Calculated properties

amorphous InGaZnO4 of low density (5.53 g/cm³), In atom (bonded to 4 O at 2.04 to 2.13 Å), defect-free, quenched sample 3; r²SCAN with semicore states (remark: such values missed their lab check, which had only other elements; a learned potential made the glass); ¹¹⁵In C_Q: -222 MHz